Simulation summary

With r2SCAN, we obtain for the recoil ejection of F from the surface of rearranged form of fluorinated β-Ga2O3(010), with terminal F and bridging F (fluorine at a depth of 0.31 Å from the slab's highest atom, attached through 2 F–Ga bonds, recoiling perpendicularly outward, 0 K, 1.37 nm² cell) (remark: not checked against measurements) a ΔE for removal of neutral F to infinity (all atoms frozen) of 6.34 eV.
Calculations on cleavage fracture on a (0001) plane decorated with Fe_Ru substitutional defects in Ru [P6$_3$/mmc] (iron sheet concentration 3.95/nm², equivalent to 1 in every 4 primitive planar cells, neutral supercell, split at an interlayer distance of 2.13 Å) with r2SCAN yield a rigid decohesion energy at an opening of 0.25 Å of 0.442 J m⁻², a rigid decohesion energy at an opening of 0.45 Å of 1.122 J m⁻², a rigid decohesion energy at an opening of 0.54 Å of 1.454 J m⁻², a rigid decohesion energy at an opening of 0.65 Å of 1.859 J m⁻², a rigid decohesion energy at an opening of 0.9 Å of 2.724 J m⁻² and a rigid decohesion energy at an opening of 1.4 Å of 4.032 J m⁻².